| Crystal | Space group | Case | observed | Theory | Remark | Result |
|---|---|---|---|---|---|---|
| Co2NiSi6 | C2/m, monoclinic | neutral vacant Co site, 36-site supercell | - | r²SCAN+rVV10 | - | near-Fermi-level density of states (DOS, window half-width ≈ 0.4 eV) 0.201 states/eV per atom |
| niobium oxide arsenate | P4/nmm, tetragonal | Mo at the As position, 1 of 4 replaced | - | DFT-r2SCAN | doubtful | ΔE_sub -1.8 eV |
| MnCoPt3Ni3 | P4mm, tetragonal | Fe at the Pt position (next to 4 Co, 4 Ni and 4 Pt), 16.7% Fe-doped | - | LAK | - | near-Fermi-level density of states (DOS, window half-width ≈ 0.4 eV) 0.512 states/eV per atom; spin polarisation of the electronic states near the Fermi level -39.36 %; cell spin magnetic moment 21.59 μ_B; maximum local spin moment 3.924 μ_B |
| Sn3Si4 | R3m, rhombohedral | - | - | GFN1-xTB (tight binding) | - | C44 21.71 GPa |
| thortveitite-type In2Ge2O7 | C2/m | (110) surface, 10.5 Å film | - | HSE06@PBE | - | ionization potential 8.8 eV |
| NiPdGe | P-62m, hexagonal | - | - | AM05 | doubtful | near-Fermi-level density of states (DOS, window half-width ≈ 0.4 eV) 0.420 states/eV per atom |
| LaMn2Ge2 | I4/mmm | neutral La vacancy, 25-atom cell, from the pure elements | - | SCAN | doubtful: it includes the strain energy of another functional's geometry | formation enthalpy 4.0 eV |
| ordered TiSi0.5Ge0.5 | Pmn21, orthorhombic | - | - | MACE-MPA-0 (machine-learned potential) | - | bulk elastic modulus 146 GPa |
| HfSn3S8 | - | sheet | - | DFT-PBEsol | - | ionization potential 6.7 eV |
| ordered Hf0.5Ti0.5Si | - | film with its surfaces parallel to the (010) planes, thickness t ≈ 10 Å (ordered-cell indices), Nb substitution at the outermost Hf sites | - | DFT-PBE | - | workfunction 4.1 eV |
| HfTiS2Se2 | P2/m, monoclinic | 2D slab, 2-layer | - | DFT-r2SCAN | - | near-Fermi-level density of states (DOS, window half-width ≈ 0.2 eV) 0.067 states/eV per atom |
| Pd | Fm-3m | - | bulk modulus 180.8 GPa (298 K, isothermal) | DFT-r2SCAN | - | bulk elastic modulus 187 GPa |
| SrPb(010) surface | Cmcm, orthorhombic | t_film = 18.6 Å | - | PET-MAD-S 1.6 (machine-learned potential) | - | surface energy per unit area 0.3 J/m2 |
| Co2FeSi | Fm-3m | - | - | LDA (VWN) | doubtful | near-Fermi-level density of states (DOS, window half-width ≈ 0.4 eV) 0.870 states/eV per atom; spin polarisation of the electronic states near the Fermi level -50.04 % |
| FeAl2O4 | Fd-3m | neutral O vacancy, 28-atom cell | - | DFT-PBEsol | doubtful | near-Fermi-level density of states (DOS, window half-width ≈ 0.4 eV) 0.411 states/eV per atom; spin polarisation of the electronic states near the Fermi level -0.18 % |
| RhCuAl2 | Pmm2, orthorhombic | neutral vacant Rh site (site 3 of 3), 24-site supercell | - | DFT-PBEsol | - | near-Fermi-level density of states (DOS, window half-width ≈ 0.4 eV) 0.298 states/eV per atom |